Computed values

When a 4-atom Mo cluster on W(110) (unreacted with the surface) is calculated with r2SCAN+rVV10 (remark: this method missed its lab check), the energy of the heaped or upright form less the flat-lying form is 2.68 eV.

When Cu(100)-supported Ru6 cluster (unreacted with the surface) is calculated with DFT-PBEsol (remark: the same calculation in r2SCAN+rVV10 missed its lab check), the energy of the heaped or upright form less the flat-lying form is 0.74 eV.

We ran HSE06+D3(BJ)//r2SCAN+rVV10 on a 4-atom Ti cluster on bare AlN(10-10) (unreacted with the surface) (remark: the same calculation in r2SCAN+rVV10 missed its lab check; the program warned about an electronic state; the flat form isn't level) and found that its energy of the heaped or upright form less the flat-lying form is 2.00 eV.

When supported Au_6 cluster on bare β-phase Si$_{3}$N$_{4}$(0001) (unreacted with the surface) is calculated with r2SCAN+rVV10 (remark: this method missed its lab check; the surface is metastable, as it has a lower form; the flat form isn't level), the energy of the heaped or upright form less the flat-lying form is -0.22 eV.

When Sn_5 on clean tetragonal W$_{2}$N(001) (β-Mo$_{2}$N structure) (unreacted with the surface) is calculated with r2SCAN+rVV10 (remark: this method missed its lab check; the slab's magnetism may be an artefact; the surface is metastable, as it has a lower form; the flat form isn't level), the energy of the heaped or upright form less the flat-lying form is 1.17 eV.

We ran rev-vdW-DF2 on Cu cluster with 2 atoms on a free-standing MoS$_{2}$ single layer containing V_S at one in 16 top S sites (unreacted with the surface) (remark: the same calculation in r2SCAN+rVV10 missed its lab check; only one of the forms has an atom in the vacancy; a much lower form may have been missed) and found that its energy of the heaped or upright form less the flat-lying form is 1.14 eV.

We ran rev-vdW-DF2 on a cluster of 5 Au atoms on Si(111) with each top Si atom bonded to one CH$_{3}$ (unreacted with the surface) (remark: the same calculation in r2SCAN+rVV10 missed its lab check; a larger cell may hold a lower, longer shape) and found that its energy of the heaped or upright form less the flat-lying form is 0.19 eV.

We ran HSE06+D3(BJ)//r2SCAN+rVV10 on an adsorbed tantalum cluster of 4 atoms on single-layer WS$_{2}$ (unreacted with the surface) (remark: the same calculation in r2SCAN+rVV10 missed its lab check; rests on an intact structure that is metastable against reacting with the surface; the program warned about an electronic state) and found that its energy of the heaped or upright form less the flat-lying form is -1.78 eV.

When a 2-atom Ta cluster on monolayer WSe2 (unreacted with the surface) is calculated with r2SCAN+rVV10 (remark: this method missed its lab check; rests on an intact structure that is metastable against reacting with the surface; the heaped form may be barely stable, or a saddle; the flat form isn't level), the energy of the heaped or upright form less the flat-lying form is 1.01 eV.

When Ir_2 cluster on the clean ZrN(100) surface (unreacted with the surface) is calculated with r2SCAN+rVV10 (remark: this method missed its lab check; the program warned about an electronic state), the energy of the heaped or upright form less the flat-lying form is 1.71 eV.

We ran r2SCAN+rVV10 on W 2-atom cluster on α-cristobalite SiO$_{2}$(101) with 4.9 Cl per square nanometre (unreacted with the surface) (remark: this method missed its lab check; rests on an intact structure that is metastable against reacting with the surface) and found that its energy of the heaped or upright form less the flat-lying form is 0.11 eV.

When Mo_4 cluster on the clean RuAl(110) surface (unreacted with the surface) is calculated with RPBE (remark: the same calculation in r2SCAN+rVV10 missed its lab check), the energy of the heaped or upright form less the flat-lying form is 1.52 eV.

We ran HSE06+D3(BJ)//r2SCAN+rVV10 on a 4-atom Ir cluster on bare wurtzite ZnO(10-10) (unreacted with the surface) (remark: the same calculation in r2SCAN+rVV10 missed its lab check; rests on an intact structure that is metastable against reacting with the surface; the flat form isn't level) and found that its energy of the heaped or upright form less the flat-lying form is 0.18 eV.

When a 5-atom Rh nanocluster on Ru(0001) with O occupying 25% of the hcp hollows in a (2×2) superstructure (unreacted with the surface) is calculated with r2SCAN+rVV10 (remark: this method missed its lab check; rests on an intact structure that is metastable against reacting with the surface; the program warned about an electronic state; the slab's magnetism may be an artefact), the energy of the heaped or upright form less the flat-lying form is 1.12 eV.

We ran RPBE on Ir(111)-supported Ru2 cluster (unreacted with the surface) (remark: the same calculation in r2SCAN+rVV10 missed its lab check) and found that its energy of the heaped or upright form less the flat-lying form is 2.20 eV.

When a 5-atom Cu cluster on fluorinated α-Al2O3(0001), with 15.3 bridging F per nm² (unreacted with the surface) is calculated with r2SCAN+rVV10 (remark: this method missed its lab check; the program warned about an electronic state), the energy of the heaped or upright form less the flat-lying form is -0.05 eV.